Simulation summary

Calculations on Rb3InBi2 in Ibam, No. 72 with HSE06 hybrid DFT yield a calculated energy gap of 0.63 eV.